First-principles data

According to r²SCAN+rVV10, wurtzite Al0.67Sc0.33N with Y on 4.17% of the cation sites (stress-free, one quasi-random Al30Sc16Y2N48 cell) (remark: this method missed its lab check) has an ε_∞ perpendicular to c of 5.09 and an electronic contribution-only relative permittivity ε_∞,33, 3 ∥ c of 5.31.

At the HSE06 level, wurtzite AlN:In with 16.7% cation substitution and In columns running along the c axis (Al40In8N48 supercell, cell shape and volume relaxed to zero stress) (remark: the same calculation in r2SCAN+rVV10 missed its lab check) shows an ε_∞ perpendicular to c of 4.47 and an electronic contribution-only relative permittivity ε_∞,33, 3 ∥ c of 4.65.